| crystal | case | theory | remark | result |
|---|---|---|---|---|
| Be-doped rock-salt MgO (1 Be replacing Mg in 16 formula units) | (111) film clamped to the lattice of TiN, space group Cm, pseudocubic axes a ≤ b ≤ c, single domain at 0 K and fixed strain | LDA | the same calculation in r2SCAN+rVV10 missed its lab check; r2SCAN+rVV10 misses the rise in permittivity seen in real (Be,Mg)O films | mean static dielectric constant ε_0 10.1; total (electronic + ionic) out-of-plane dielectric constant 9.91; total (electronic + ionic) dielectric constant along a 10.0; ε_b(0) 10.1; zero-frequency relative permittivity for E ∥ c 10.1 |
| (Y,Si):ZrO2, tetragonal P42/nmc, 6.25% Y plus 3.12% Si cation-site substitution with compensating vacancies on 1.56% of O sites | σ = 0, single SQS configuration, Zr29Y2SiO63 | r²SCAN | the same calculation in r2SCAN+rVV10 missed its lab check | tr(ε^S)/3 (static, relative) 39.7; smallest principal component of the clamped static dielectric tensor 22.0; middle principal static relative permittivity at fixed strain 44.0; highest principal static k value at fixed strain 53.1 |
| HfO2 (Pca2₁) doped with Si at 6.25% of the cation sublattice | (111) film, equibiaxial strain -1%, one SQS realization, cell contents Hf30Si2O64 | LDA | not checked against measurements | tr(ε^S)/3 (static, relative) 22.2; static dielectric constant perpendicular to the film plane at constant strain 22.3; mean optical dielectric constant 5.06; low-frequency dielectric constant along [100], the long axis, at constant strain 18.5; clamped static relative permittivity along b 24.3; ε_33^S (static, polar axis c) 23.8 |
| Pca2₁ HfO2 with 6.25% Fe on cation sites, compensated by vacancies on 1.56% of O sites | σ = 0, single SQS configuration, Hf30Fe2O63 | LDA | - | tr(ε^S)/3 (static, relative) 22.7; low-frequency dielectric constant along [100], the long axis, at constant strain 19.7; clamped static relative permittivity along b 24.0; ε_33^S (static, polar axis c) 24.2 |
| noncentrosymmetric orthorhombic Pca2₁ polymorph of HfO2 | (001)-oriented film, -3% biaxial strain | r²SCAN+rVV10 | not checked against measurements | tr(ε^S)/3 (static, relative) 19.1; static dielectric constant perpendicular to the film plane at constant strain 20.3; mean optical dielectric constant 4.76; low-frequency dielectric constant along [100], the long axis, at constant strain 17.0; clamped static relative permittivity along b 19.9; ε_33^S (static, polar axis c) 20.3 |
| Pca2₁ Hf0.5Zr0.5O2 with 18.8% Yb on cation sites, compensated by vacancies on 4.69% of O sites | σ = 0, single SQS configuration, Hf13Zr13Yb6O61 | r²SCAN | the polar phase is strongly distorted | tr(ε^S)/3 (static, relative) 24.5; low-frequency dielectric constant along [100], the long axis, at constant strain 21.3; clamped static relative permittivity along b 24.8; ε_33^S (static, polar axis c) 27.5 |
| Pca2₁ HfO2 with Al on 3.12% and Ta on 3.12% of the cation sites | σ = 0, single SQS configuration, Hf30AlTaO64 | r²SCAN | - | tr(ε^S)/3 (static, relative) 22.3; low-frequency dielectric constant along [100], the long axis, at constant strain 19.3; clamped static relative permittivity along b 24.4; ε_33^S (static, polar axis c) 23.2 |
| La- and F-doped o-Hf0.5Zr0.5O2 (Pca2₁), La on 3.12% of cation sites and F on 1.56% of anion sites | σ = 0, single SQS configuration, Zr16Hf15LaO63F | r²SCAN | - | tr(ε^S)/3 (static, relative) 24.2; low-frequency dielectric constant along [100], the long axis, at constant strain 20.8; clamped static relative permittivity along b 26.2; ε_33^S (static, polar axis c) 25.5 |
| Al- and F-doped o-ZrO2 (Pca2₁), Al on 3.12% of cation sites and F on 1.56% of anion sites | σ = 0, single SQS configuration, Zr31AlO63F | LDA | - | tr(ε^S)/3 (static, relative) 24.3; low-frequency dielectric constant along [100], the long axis, at constant strain 20.6; clamped static relative permittivity along b 26.3; ε_33^S (static, polar axis c) 26.0 |
| monoclinic (P21/c) HfO2 with Mo on 12.5% of the cation sites and compensating vacancies on 6.25% of the cation sites | stress-free, one quasi-random Hf26Mo4O64 cell | HSE06 | - | tr(ε^S)/3 (static, relative) 18.9; smallest principal component of the clamped static dielectric tensor 15.7; middle principal static relative permittivity at fixed strain 19.3; highest principal static k value at fixed strain 21.6 |
| t-HfO2:Eu (P42/nmc) with 12.5% Eu on the cation sublattice and 3.12% charge-compensating V_O on the O sublattice | σ = 0, single SQS configuration, Hf28Eu4O62 | PBEsol | the same calculation in r2SCAN+rVV10 missed its lab check; the tetragonal cell is distorted, and is tetragonal only on average | tr(ε^S)/3 (static, relative) 31.4; smallest principal component of the clamped static dielectric tensor 28.3; middle principal static relative permittivity at fixed strain 30.1; highest principal static k value at fixed strain 36.0 |
| m-phase ZrO2 (P21/c), La dopant at 6.25% of cation sites, O vacancies at 1.56% (charge-compensating) and 3.12% (uncompensated) of O sites | σ = 0, single SQS configuration, Zr30La2O61 | PBEsol | not checked against measurements; the gap is narrow, which makes responses unsure | tr(ε^S)/3 (static, relative) 22.7; mean optical dielectric constant 6.44; smallest principal component of the clamped static dielectric tensor 18.5; middle principal static relative permittivity at fixed strain 23.4; highest principal static k value at fixed strain 26.2 |
| Ba-doped monoclinic HfO2 (P21/c) with Ba on 3.12% of cation sites and charge-compensating vacancies on 1.56% of O sites | σ = 0, single SQS configuration, Hf31BaO63 | LDA | - | tr(ε^S)/3 (static, relative) 17.7; smallest principal component of the clamped static dielectric tensor 14.6; middle principal static relative permittivity at fixed strain 18.8; highest principal static k value at fixed strain 19.8 |
| t-HfO2:Dy (P42/nmc) with 12.5% Dy on the cation sublattice and 3.12% charge-compensating V_O on the O sublattice | σ = 0, single SQS configuration, Hf28Dy4O62 | LDA | the same calculation in r2SCAN+rVV10 missed its lab check; the tetragonal cell is distorted, and is tetragonal only on average; the cell is held, and may deform if free | tr(ε^S)/3 (static, relative) 31.9; smallest principal component of the clamped static dielectric tensor 29.3; middle principal static relative permittivity at fixed strain 31.0; highest principal static k value at fixed strain 35.5 |
| perovskite CaTiO3 | (001) film at +3% biaxial strain, space group Pmn21, pseudocubic axes a ≤ b, single domain at 0 K and fixed strain | r²SCAN+rVV10 with PBEsol's Born charges and ε∞ | this method missed its lab check; the cell is polar, so this may be a frozen ferroelectric's response; r2SCAN+rVV10 overestimates undoped CaTiO3's permittivity | mean static dielectric constant ε_0 48.9; total (electronic + ionic) out-of-plane dielectric constant 56.9; total (electronic + ionic) dielectric constant along a 44.9; ε_b(0) 44.9; zero-frequency relative permittivity for E ∥ c 56.9 |
| tetragonal (P42/nmc) ZrO2 with Gd on 18.8% of the cation sites and compensating vacancies on 4.69% of the O sites | stress-free, one quasi-random Zr26Gd6O61 cell | HSE06 | the same calculation in r2SCAN+rVV10 missed its lab check; the tetragonal cell is distorted, and is tetragonal only on average; nearer to cubic than to tetragonal | tr(ε^S)/3 (static, relative) 33.4; smallest principal component of the clamped static dielectric tensor 29.6; middle principal static relative permittivity at fixed strain 33.5; highest principal static k value at fixed strain 37.3 |
| Pca2₁ ZrO2 with 6.25% La on cation sites, compensated by vacancies on 1.56% of O sites | (111) film, equibiaxial strain -1%, one SQS realization, cell contents Zr30La2O63 | PBEsol | not checked against measurements | tr(ε^S)/3 (static, relative) 26.9; static dielectric constant perpendicular to the film plane at constant strain 27.8; mean optical dielectric constant 5.47; low-frequency dielectric constant along [100], the long axis, at constant strain 23.1; clamped static relative permittivity along b 28.3; ε_33^S (static, polar axis c) 29.1 |
| polar orthorhombic (Pca21) Hf0.5Zr0.5O2 with Er on 6.25% of the cation sites and compensating vacancies on 1.56% of the O sites | (111) film at -2% biaxial strain, one quasi-random Hf15Zr15Er2O63 cell | LDA | not checked against measurements | tr(ε^S)/3 (static, relative) 22.2; static dielectric constant perpendicular to the film plane at constant strain 22.6; mean optical dielectric constant 5.26; low-frequency dielectric constant along [100], the long axis, at constant strain 19.1; clamped static relative permittivity along b 23.2; ε_33^S (static, polar axis c) 24.2 |
| In-doped monoclinic HfO2 (P21/c) with In on 6.25% of cation sites and charge-compensating vacancies on 1.56% of O sites | coherent with the (001) plane of the polar phase at +2% biaxial strain, in its own most stable orientation, one SQS supercell (Hf30In2O63) | r²SCAN | not checked against measurements | tr(ε^S)/3 (static, relative) 17.4; ε_zz(0) at fixed strain, z along the film normal, long and twofold axes perpendicular to z 19.6; mean optical dielectric constant 4.50; smallest principal component of the clamped static dielectric tensor 14.6; middle principal static relative permittivity at fixed strain 17.9; highest principal static k value at fixed strain 19.7 |
| SrTiO3 in its perovskite form | (111) film at +0.5% biaxial strain, space group Cc, pseudocubic axes a ≤ b ≤ c, single domain at 0 K and fixed strain | r²SCAN+rVV10 with PBEsol's Born charges and ε∞ | this method missed its lab check; a very soft mode makes the permittivity uncertain normal to the film; functionals disagree over twofold along one direction; functionals disagree on how polar it is; the cell is polar, so this may be a frozen ferroelectric's response; its symmetry isn't settled; omits the quantum motion that keeps real SrTiO3 non-polar | mean static dielectric constant ε_0 385; total (electronic + ionic) out-of-plane dielectric constant 321; total (electronic + ionic) dielectric constant along a 299; ε_b(0) 428; zero-frequency relative permittivity for E ∥ c 428 |
| (Y,Gd):HfO2, tetragonal P42/nmc, 6.25% Y plus 6.25% Gd cation-site substitution with compensating vacancies on 3.12% of O sites | σ = 0, single SQS configuration, Hf28Y2Gd2O62 | r²SCAN+rVV10 | this method missed its lab check; the tetragonal cell is distorted, and is tetragonal only on average | tr(ε^S)/3 (static, relative) 29.3; smallest principal component of the clamped static dielectric tensor 25.8; middle principal static relative permittivity at fixed strain 30.4; highest principal static k value at fixed strain 31.6 |
| ZrO2 (Pca2₁) doped with Ce at 6.25% of the cation sublattice | (001) film, equibiaxial strain -1%, one SQS realization, cell contents Zr30Ce2O64 | PBEsol | not checked against measurements | tr(ε^S)/3 (static, relative) 26.8; static dielectric constant perpendicular to the film plane at constant strain 29.2; mean optical dielectric constant 5.68; low-frequency dielectric constant along [100], the long axis, at constant strain 22.9; clamped static relative permittivity along b 28.4; ε_33^S (static, polar axis c) 29.2 |
| tetragonal (P42/nmc) Hf0.5Zr0.5O2 with Gd on 6.25% of the cation sites and compensating vacancies on 1.56% of the O sites | clamped to the polar phase's (001) plane at -3% biaxial strain, in its own lowest orientation, one quasi-random Hf15Zr15Gd2O63 cell | r²SCAN | the same calculation in r2SCAN+rVV10 missed its lab check | tr(ε^S)/3 (static, relative) 39.8; static ε_zz at fixed strain (z along both the film normal and the fourfold axis) 20.3; smallest principal component of the clamped static dielectric tensor 20.2; middle principal static relative permittivity at fixed strain 42.3; highest principal static k value at fixed strain 56.8 |
| monoclinic (P21/c) Hf0.5Zr0.5O2 with Y on 3.12% and Ga on 3.12% of cation sites and compensating vacancies on 1.56% of O sites | σ = 0, single SQS configuration, Hf15Zr15YGaO63 | r²SCAN | - | tr(ε^S)/3 (static, relative) 18.8; smallest principal component of the clamped static dielectric tensor 16.2; middle principal static relative permittivity at fixed strain 19.5; highest principal static k value at fixed strain 20.8 |
| t-Hf0.5Zr0.5O2:Sr (P42/nmc) with 3.12% Sr on the cation sublattice and 1.56% charge-compensating V_O on the O sublattice | coherent with the (001) plane of the polar phase at +1% biaxial strain, in its own most stable orientation, one SQS supercell (Zr16Hf15SrO63) | r²SCAN+rVV10 | this method missed its lab check; the tetragonal cell is distorted, and is tetragonal only on average | tr(ε^S)/3 (static, relative) 36.9; static κ normal to the film at fixed strain, in-plane fourfold axis 51.1; smallest principal component of the clamped static dielectric tensor 18.8; middle principal static relative permittivity at fixed strain 33.8; highest principal static k value at fixed strain 58.0 |
| Pca21-phase HfO2 with Ce on 12.5% of cation sites, the Ce dopants taking adjacent cation planes normal to the polar phase's c axis in succession | σ = 0, Hf28Ce4O64 supercell | PBEsol | - | tr(ε^S)/3 (static, relative) 25.3; low-frequency dielectric constant along [100], the long axis, at constant strain 22.5; clamped static relative permittivity along b 26.9; ε_33^S (static, polar axis c) 26.6 |
| B-doped monoclinic HfO2 (P21/c) with B on 6.25% of cation sites and charge-compensating vacancies on 1.56% of O sites | σ = 0, single SQS configuration, Hf30B2O63 | r²SCAN | - | tr(ε^S)/3 (static, relative) 16.6; smallest principal component of the clamped static dielectric tensor 14.5; middle principal static relative permittivity at fixed strain 17.0; highest principal static k value at fixed strain 18.3 |
| t-phase HfO2 (space group P42/nmc) with 6.25 cation% Ce | coherent with the (111) plane of the polar phase at +3% biaxial strain, in its own most stable orientation, one SQS supercell (Hf30Ce2O64) | PBEsol | the same calculation in r2SCAN+rVV10 missed its lab check; the tetragonal cell is distorted, and is tetragonal only on average | tr(ε^S)/3 (static, relative) 26.2; strain-clamped static relative permittivity normal to the film, c axis at about 55° to the normal 24.3; smallest principal component of the clamped static dielectric tensor 20.6; middle principal static relative permittivity at fixed strain 28.2; highest principal static k value at fixed strain 29.7 |
| Hf- and O-deficient SrHfO3 perovskite (1 V_Hf and 2 V_O in 8 formula units) | most stable configuration found, fully relaxed, P1 symmetry, pseudocubic a ≤ b ≤ c, clamped single-domain values at 0 K | LDA | the same calculation in r2SCAN+rVV10 missed its lab check | mean static dielectric constant ε_0 22.6; total (electronic + ionic) dielectric constant along a 21.6; ε_b(0) 25.0; zero-frequency relative permittivity for E ∥ c 21.1 |
| tetragonal P42/nmc ZrO2 co-doped with Gd on 3.12% of cation sites and F on 1.56% of anion sites | σ = 0, single SQS configuration, Zr31GdO63F | r²SCAN+rVV10 | this method missed its lab check | tr(ε^S)/3 (static, relative) 49.5; smallest principal component of the clamped static dielectric tensor 18.5; middle principal static relative permittivity at fixed strain 62.7; highest principal static k value at fixed strain 67.2 |
| polar orthorhombic (Pca21) ZrO2 with Ba on 3.12% of the cation sites and compensating vacancies on 1.56% of the O sites | (111) film at +3% biaxial strain, one quasi-random Zr31BaO63 cell | r²SCAN+rVV10 | not checked against measurements | tr(ε^S)/3 (static, relative) 30.8; static dielectric constant perpendicular to the film plane at constant strain 29.5; mean optical dielectric constant 4.99; low-frequency dielectric constant along [100], the long axis, at constant strain 23.3; clamped static relative permittivity along b 31.8; ε_33^S (static, polar axis c) 37.2 |
| Er-doped monoclinic HfO2 (P21/c) with Er on 6.25% of cation sites and charge-compensating vacancies on 1.56% of O sites | σ = 0, single SQS configuration, Hf30Er2O63 | PBEsol | - | tr(ε^S)/3 (static, relative) 17.9; smallest principal component of the clamped static dielectric tensor 15.1; middle principal static relative permittivity at fixed strain 18.4; highest principal static k value at fixed strain 20.2 |